Simulation summary

With HSE06-D3//r2SCAN+rVV10, we obtain for SiH3(NiPr2) adsorbed on bare Si(100), with buckled dimers (p(2×2)) (coverage 0.85 per nm², reacted: split into SiC6H16N (on Si) and H (on Si), 1 Si-H bond opened) (remark: the same calculation in r2SCAN+rVV10 missed its lab check; other products may be lower) a ΔE_ads, reactive, from the gas phase (exothermic < 0) of -2.76 eV.
Calculations on atomic S adsorbed on α-quartz SiO2(0001) with 9.7 geminal silanols per nm² (coverage 0.70 per nm², reacted: SOH (with OH from the surface, on Si)) with ωB97M-V//r2SCAN+rVV10 (remark: the same calculation in r2SCAN+rVV10 missed its lab check; other products may be lower) yield a ΔE_ads, reactive, from the gas phase (exothermic < 0) of -1.01 eV.